We ran r²SCAN+U on Ag1 F6 Mn1 in P1̄ and found that its field gradient Vzz (Ag) is -23.8 ×10²¹ V/m², its field gradient's asymmetry (Ag) is 0.13, its field gradient Vzz (Mn) is -5.68 ×10²¹ V/m², its field gradient's asymmetry (Mn) is 0.05, its quadrupole coupling size (Mn) is 45.4 MHz and its highest NQR line (Mn) is 13.6 MHz.